Computed values

formula	system	theory	remark	result
Cu substituting for Al at the coincidence interface of Al3Sc(111) with O-terminated α-quartz SiO2(0001)	one solute atom per 0.87 nm², matched at 3:4 surface cells, rotated by 30°, SiO2 strained by 1.7% and 1.7%	r²SCAN	this method missed its lab check; an idealized interface, with no sites tried inside the SiO2; the partner has distorted; a lower structure may exist; the conductor would break within itself first; the fracture surfaces are metastable; the bare oxygen-rich face may have a lower form	Rice-Wang change in cleavage work per impurity atom (negative when embrittling), impurity left on the Al₃Sc side of the cleaved interface 0.96 eV; shift in the work of separation per unit interface area due to segregation, for cleavage leaving the solute on Al₃Sc 0.18 J m-2
Ag solute at a Σ27 [11̄0](115) symmetric tilt GB in FCC Cu	solute coverage of one atom per 1.00 nm²	GGA-PBEsol	only its sign in r2SCAN was checked against measurements	Rice-Wang strengthening energy per solute atom (positive = strengthening, negative = embrittling), solute in its most stable site on either fracture surface -0.26 eV
W at the Ru(0001)/bcc Ta(110) coincidence interface	Γ = 1/0.76 atoms/nm², 6:5 interface supercell, twisted by 19.5°, Ta lattice strained 0.2% and -1.8%	GGA-PBEsol	the same calculation in r2SCAN missed its lab check; an idealized interface, with no sites tried inside the Ta; the conductor would break within itself first	ΔW_sep per solute atom (Rice-Wang), solute on the Ta fracture surface, negative for embrittlement 2.37 eV
Si at the Cu/TaN coincidence phase boundary, (111) plane of Cu against the Ta-terminated (0001) plane of WC-type TaN	area per solute 0.66 nm², supercell with 4:3 surface cells, rotation angle 30°, in-plane strains in TaN of -0.6% and -0.6%	GGA-PBEsol	the same calculation in r2SCAN missed its lab check; an idealized interface, with no sites tried inside the TaN; the conductor would break within itself first	ΔW_sep per solute atom (Rice-Wang), solute on the Cu fracture surface, negative for embrittlement 0.10 eV
B at the Mo/TaN coincidence phase boundary, (110) plane of Mo against the Ta-terminated (0001) plane of WC-type TaN	area per solute 1.05 nm², supercell with 15:14 surface cells, rotation angle 0.4°, in-plane strains in TaN of 1.4% and -0.7%	RPBE	the same calculation in r2SCAN missed its lab check; an idealized interface, with no sites tried inside the TaN	ΔW_sep per solute atom (Rice-Wang), solute on the Mo fracture surface, negative for embrittlement 0.27 eV
Pd segregated to the coincidence interface between Mo(001) and TiN(001)	area per solute 0.79 nm², supercell with 8:9 surface cells, rotation angle 45°, in-plane strains in TiN of -0.7% and -0.7%	GGA-PBEsol	the same calculation in r2SCAN missed its lab check; an idealized interface, with no sites tried inside the TiN	ΔW_sep per solute atom (Rice-Wang), solute on the Mo fracture surface, negative for embrittlement 0.60 eV
P substituting for Co at the coincidence interface of Si-terminated CoSi2(111) with Ta-terminated WC-type TaN(0001)	one solute atom per 0.86 nm², matched at 7:12 surface cells, rotated by 10.9°, TaN strained by -2.2% and -2.2%	r²SCAN	this method missed its lab check; an idealized interface, with no sites tried inside the TaN; the conductor would break within itself first	Rice-Wang change in cleavage work per impurity atom (negative when embrittling), impurity left on the TaN side of the cleaved interface -2.38 eV; shift in the work of separation per unit interface area due to segregation, for cleavage leaving the solute on TaN -0.45 J m-2
Sn at the fcc Rh Σ5 (310)[001] symmetric tilt GB	solute coverage of one atom per 0.91 nm²	r²SCAN	only its sign was checked against measurements	Rice-Wang strengthening energy per solute atom (positive = strengthening, negative = embrittling), solute left at its as-cleaved site -0.88 eV; change in work of separation per area, solute retained at the site exposed by cleavage -0.15 J m-2
Y substituting for Al at the (10-14) twin boundary in corundum Al2O3	charge state q = 0, one solute per 0.67 nm² of boundary	r²SCAN	not checked against measurements; the fracture surfaces are metastable	Rice-Wang strengthening energy per solute atom (positive = strengthening, negative = embrittling), solute in its most stable site on either fracture surface -1.08 eV; change in work of separation per area, solute in the most favourable surface site on either side of the fracture -0.26 J m-2; fracture-surface segregation energy, lowest over the sites of both surfaces, relative to substitutional solute in bulk Al₂O₃ (negative = attractive) -3.23 eV
H_i at the Al₃Sc(111)/Ti(0001) CSL interface	Γ = 1/0.87 atoms/nm², 1:4 interface supercell, twisted by 0°, Ti lattice strained -1.6% and -1.6%	r²SCAN	this method missed its lab check; an idealized interface, with no sites tried inside the Ti; the conductor would break within itself first	Rice-Wang change in cleavage work per impurity atom (negative when embrittling), impurity left on the Al₃Sc side of the cleaved interface 0.25 eV; shift in the work of separation per unit interface area due to segregation, for cleavage leaving the solute on Al₃Sc 0.05 J m-2
Ta at the Σ13 (31-40)[0001] symmetric tilt grain boundary in hcp Ru	one solute atom per 0.83 nm²	GGA-PBEsol	only its sign in r2SCAN was checked against measurements	Rice-Wang strengthening energy per solute atom (positive = strengthening, negative = embrittling), solute in its most stable site on either fracture surface 0.46 eV
Mo-for-Al substitution at the Σ5 (310)[001] symmetric tilt grain boundary in NiAl of CsCl type	solute coverage of one atom per 0.78 nm²	r²SCAN	not checked against measurements; the host has moments that may be an artifact	Rice-Wang strengthening energy per solute atom (positive = strengthening, negative = embrittling), solute in its most stable site on either fracture surface 0.16 eV; change in work of separation per area, solute in the most favourable surface site on either side of the fracture 0.03 J m-2; fracture-surface segregation energy, lowest over the sites of both surfaces, relative to substitutional solute in bulk NiAl (negative = attractive) -0.29 eV
Si at the coincidence interface of Ru(0001) with Al-terminated α-Al2O3(0001)	area per solute 0.76 nm², supercell with 3:1 surface cells, rotation angle 30°, in-plane strains in Al₂O₃ of -1.6% and -1.6%	RPBE	the same calculation in r2SCAN missed its lab check; an idealized interface, with no sites tried inside the Al2O3; the cell's two interfaces act on each other across the thin layer	ΔW_sep per solute atom (Rice-Wang), solute on the Ru fracture surface, negative for embrittlement -0.46 eV
Sn at the coherent Cu(111)/bilayer h-BN interface	area per solute 0.66 nm², supercell with 1:1 surface cells, rotation angle 0°, in-plane strains in BN of 0.7% and 0.7%	r2SCAN+rVV10	the same calculation in r2SCAN missed its lab check; an idealized interface, with no sites tried inside the BN; includes a transfer of charge that parted faces wouldn't have	Rice-Wang change in cleavage work per impurity atom (negative when embrittling), impurity left on the BN side of the cleaved interface 3.57 eV; shift in the work of separation per unit interface area due to segregation, for cleavage leaving the solute on BN 0.87 J m-2
Re-decorated bcc Mo Σ3(110) twist GB	solute coverage of one atom per 0.84 nm²	RPBE	only its sign in r2SCAN was checked against measurements	Rice-Wang strengthening energy per solute atom (positive = strengthening, negative = embrittling), solute in its most stable site on either fracture surface 0.12 eV
interstitial H at the coincidence interface of B20 CoSi(001) with Ti(0001)	Γ = 1/1.15 atoms/nm², 6:15 interface supercell, twisted by 0°, Ti lattice strained 3.4% and -0.5%	RPBE	the same calculation in r2SCAN missed its lab check; an idealized interface, with no sites tried inside the Ti; the partner has distorted; the interface was relaxed in a higher electronic state; the conductor would break within itself first	ΔW_sep per solute atom (Rice-Wang), solute on the Ti fracture surface, negative for embrittlement -0.47 eV
boron at the coincidence-lattice interface of iridium (111) with the titanium-terminated (111) face of TiN	area per solute 1.02 nm², supercell with 16:13 surface cells, rotation angle 13.9°, in-plane strains in TiN of 0.8% and 0.8%	RPBE	the same calculation in r2SCAN missed its lab check; an idealized interface, with no sites tried inside the TiN; the conductor would break within itself first	ΔW_sep per solute atom (Rice-Wang), solute on the Ir fracture surface, negative for embrittlement -0.39 eV
Ta at the coincidence boundary between Mo (110) and Ru (0001)	Γ = 1/1.05 atoms/nm², 15:16 interface supercell, twisted by 24.7°, Ru lattice strained 3% and 0.9%	r²SCAN	this method missed its lab check; an idealized interface, with no sites tried inside the Ru	ΔW_sep per solute atom (Rice-Wang), solute on the Ru fracture surface, negative for embrittlement 0.99 eV; change in the Griffith work of interfacial separation due to the solute (solute on the Ru fracture surface) 0.15 J m-2
Cl at the coincidence interface of Ir(111) with N-terminated wurtzite AlN(000-1)	one solute atom per 0.77 nm², matched at 4:3 surface cells, rotated by 30°, AlN strained by 1% and 1%	r²SCAN	this method missed its lab check; an idealized interface, with no sites tried inside the AlN	ΔW_sep per solute atom (Rice-Wang), solute on the Ir fracture surface, negative for embrittlement -4.18 eV; change in the Griffith work of interfacial separation due to the solute (solute on the Ir fracture surface) -0.87 J m-2
Si_Al substitutional defect at the (112) symmetric [11̄0]-tilt grain boundary in θ-CuAl₂	solute coverage of one atom per 0.83 nm²	GGA-PBEsol	not checked against measurements; the fracture surfaces are metastable	Rice-Wang strengthening energy per solute atom (positive = strengthening, negative = embrittling), solute in its most stable site on either fracture surface -0.60 eV
Ag on the Co site at the Σ11 (113)[11̄0] symmetric tilt grain boundary in fluorite CoSi₂	solute coverage of one atom per 0.94 nm²	GGA-PBEsol	not checked against measurements; the fracture surfaces are metastable	Rice-Wang strengthening energy per solute atom (positive = strengthening, negative = embrittling), solute left at its as-cleaved site -1.31 eV
C dopant at the coincidence-site-lattice interface between Ir(111) and two stacked graphene sheets	interfacial area of 0.83 nm² per solute, 13:16 surface-cell matching, rotated 13.9°, strains of -0.5% and -0.5% applied to the graphene	RPBE+D4	the same calculation in r2SCAN missed its lab check; an idealized interface, with no sites tried inside the graphene	per-solute change in Griffith work of fracture with the solute retained on the graphene surface (Rice-Wang theory, negative if embrittling) 6.03 eV
Si-site Ti at the symmetric tilt grain boundary with (112) boundary plane and [11̄0] tilt axis in C11b MoSi₂	solute coverage of one atom per 0.82 nm²	r²SCAN	not checked against measurements	Rice-Wang strengthening energy per solute atom (positive = strengthening, negative = embrittling), solute left at its as-cleaved site 0.69 eV; change in work of separation per area, solute retained at the site exposed by cleavage 0.14 J m-2; segregation energy at the free surface without solute redistribution after cleavage, zero at a substitutional site in bulk MoSi₂ (negative = segregates) -0.59 eV
F interstitial at the coincidence-site-lattice interface between RuAl(110) and Ta-terminated TaN(0001) with the WC structure	area per solute 1.51 nm², supercell with 6:10 surface cells, rotation angle 24.7°, in-plane strains in TaN of 1.6% and -0.5%	RPBE	the same calculation in r2SCAN missed its lab check; an idealized interface, with no sites tried inside the TaN; the conductor would break within itself first	Rice-Wang change in cleavage work per impurity atom (negative when embrittling), impurity left on the TaN side of the cleaved interface -3.85 eV
O segregated to the coincidence interface between Cu(001) and TiN(001)	area per solute 0.83 nm², supercell with 13:9 surface cells, rotation angle 33.7°, in-plane strains in TiN of 1.5% and 1.5%	RPBE	the same calculation in r2SCAN missed its lab check; an idealized interface, with no sites tried inside the TiN	ΔW_sep per solute atom (Rice-Wang), solute on the Cu fracture surface, negative for embrittlement -0.67 eV
S substituting for Si at the Σ5 (310)[001] symmetric tilt grain boundary in fluorite NiSi2	one solute atom per 0.92 nm²	r²SCAN	not checked against measurements; the fracture surfaces are metastable; the cut leaves faces that lie above the crystal's plain ones	Rice-Wang strengthening energy per solute atom (positive = strengthening, negative = embrittling), solute left at its as-cleaved site -0.84 eV; change in work of separation per area, solute retained at the site exposed by cleavage -0.15 J m-2; segregation energy at the free surface without solute redistribution after cleavage, zero at a substitutional site in bulk NiSi₂ (negative = segregates) -1.92 eV
carbon atom occupying an interstitial hole at the Σ3 (111)[11̄0] symmetric tilt CSL boundary in CsCl-structure RhAl	solute coverage of one atom per 0.61 nm²	RPBE	not checked against measurements; the fracture surfaces are metastable	Rice-Wang strengthening energy per solute atom (positive = strengthening, negative = embrittling), solute in its most stable site on either fracture surface -1.10 eV
copper at the coincidence-lattice interface of molybdenum (110) with the (0001) face of β-phase Si₃N₄	area per solute 1.05 nm², supercell with 15:2 surface cells, rotation angle 19.5°, in-plane strains in Si₃N₄ of 3.6% and 1.5%	r²SCAN	this method missed its lab check; an idealized interface, with no sites tried inside the Si3N4; the fracture surfaces are metastable; may not be fully relaxed	ΔW_sep per solute atom (Rice-Wang), solute on the Mo fracture surface, negative for embrittlement 0.42 eV; change in the Griffith work of interfacial separation due to the solute (solute on the Mo fracture surface) 0.06 J m-2
substitutional S on the Ru site at the Σ3 (112)[11̄0] symmetric tilt grain boundary of CsCl-type RuAl	solute coverage of one atom per 0.87 nm²	RPBE	not checked against measurements	Rice-Wang strengthening energy per solute atom (positive = strengthening, negative = embrittling), solute in its most stable site on either fracture surface -3.07 eV
silicon at the Σ9 (114)[11̄0] symmetric tilt grain boundary in bcc tungsten	solute coverage of one atom per 0.85 nm²	GGA-PBEsol	only its sign in r2SCAN was checked against measurements	Rice-Wang strengthening energy per solute atom (positive = strengthening, negative = embrittling), solute in its most stable site on either fracture surface -1.01 eV
Al at the Ru(0001)/TiN(111) coincidence interface with Ti-terminated TiN	area per solute 1.01 nm², supercell with 16:13 surface cells, rotation angle 13.9°, in-plane strains in TiN of 0.3% and 0.3%	r²SCAN	this method missed its lab check; an idealized interface, with no sites tried inside the TiN; the conductor would break within itself first	Rice-Wang change in cleavage work per impurity atom (negative when embrittling), impurity left on the TiN side of the cleaved interface 1.00 eV; shift in the work of separation per unit interface area due to segregation, for cleavage leaving the solute on TiN 0.16 J m-2
interstitial C at the coincidence interface of Si-terminated NiSi2(111) with Ti-terminated TiN(111)	area per solute 0.88 nm², supercell with 7:12 surface cells, rotation angle 10.9°, in-plane strains in TiN of -2.8% and -2.8%	r²SCAN	this method missed its lab check; an idealized interface, with no sites tried inside the TiN; the conductor would break within itself first	Rice-Wang change in cleavage work per impurity atom (negative when embrittling), impurity left on the NiSi₂ side of the cleaved interface 1.05 eV; shift in the work of separation per unit interface area due to segregation, for cleavage leaving the solute on NiSi₂ 0.19 J m-2